Computed values

crystal & symmetry & functional & remark & result \\
\hline
L10 PtPd & P4/mmm, No. 123 & DFT (r2SCAN) & - & mean spins with what they induce (Pd) 0.34 μB; mean spins with what they induce (Pt) 0.37 μB \\
Rh$_4$Pd$_3$CaO$_{12}$ & Im$\bar{3}$, No. 204 & DFT (r2SCAN) & - & mean spins with what they induce (Rh) 0.52 μB \\
VRb$_2$S$_3$ & Cmcm, No. 63 & r2SCAN+rVV10 & - & mean spins with what they induce (V) 1 μB \\
CrVP$_2$O$_8$F$_2$ & P$\bar{1}$, No. 2 & r2SCAN+U & - & mean spins with what they induce (Cr) 3 μB \\
Al$_2$PtFe & P4/mmm, No. 123 & DFT (r2SCAN) & - & mean spins with what they induce (Fe) 2.04 μB \\
NiCu$_2$O$_4$ & C2/c, No. 15 & r2SCAN+U & Some of its fitted couplings may be false, so none of these values can be relied on & mean spins with what they induce (Ni) 2 μB \\
Rb2CuBrCl3 & Aea2 & r2SCAN+U+rVV10 & - & mean spins with what they induce (Cu) 1 μB \\
BaNiSe2 & P4/nmm & DFT (r2SCAN) & - & mean spins with what they induce (Ni) 1.13 μB \\
MnCa$_5$P$_4$ & Cm, No. 8 & DFT (r2SCAN) & - & mean spins with what they induce (Mn) 4.82 μB \\
V2FeRh & P4/mmm & DFT (r2SCAN) & - & mean spins with what they induce (V) 1.56 μB; mean spins with what they induce (Fe) 2.27 μB \\
RhCoTa & P6$_3$/mmc, No. 194 & DFT (r2SCAN) & - & mean spins with what they induce (Co) 0.81 μB \\
FeAs3O9 & Cc & r2SCAN+U & - & mean spins with what they induce (Fe) 5 μB \\
Rh2NbIn & Fm-3m & DFT (r2SCAN) & - & mean spins with what they induce (Rh) 0.56 μB \\
PdPbRb$_2$F$_6$ & Fm$\bar{3}$m, No. 225 & DFT (r2SCAN) & - & mean spins with what they induce (Pd) 2 μB \\
CoGeF$_6$ & R$\bar{3}$, No. 148 & r2SCAN+U & - & mean spins with what they induce (Co) 3 μB \\
UCuBa$_2$O$_6$ & I4/m, No. 87 & r2SCAN+U & - & mean spins with what they induce (Cu) 1 μB \\
W$_2$FeLiO$_8$ & C2/c, No. 15 & r2SCAN+U & - & mean spins with what they induce (Fe) 5 μB \\
FeMn$_3$O$_8$ & P6$_3$mc, No. 186 & DFT (r2SCAN) & - & mean spins with what they induce (Mn) 2.95 μB; mean spins with what they induce (Fe) 3.86 μB \\
SnRhF$_6$ & P$\bar{1}$, No. 2 & DFT (r2SCAN) & - & mean spins with what they induce (Rh) 1 μB \\
AcCuIrO5 & P-1 & DFT (r2SCAN) & - & mean spins with what they induce (Cu) 0.73 μB \\
PtV$_2$N & R$\bar{3}$m, No. 166 & DFT (r2SCAN) & With all its spins parallel, the crystal lies 5.4 meV per spin above this order in r2SCAN, which is far less than in the model. So its spins don't follow the model, and none of these values can be relied on & mean spins with what they induce (V) 0.67 μB \\
V2(SO4)3 & C2/c & r2SCAN+U & - & mean spins with what they induce (V) 2 μB \\
C$_{20}$H$_{26}$CoF$_8$N$_4$O$_{10}$ & P$\bar{1}$, No. 2 & r2SCAN+rVV10 & - & mean spins with what they induce (Co) 3 μB \\
SrGdCrO4 & I4mm & DFT (r2SCAN) & - & mean spins with what they induce (Gd) 6.99 μB; mean spins with what they induce (Cr) 2.91 μB \\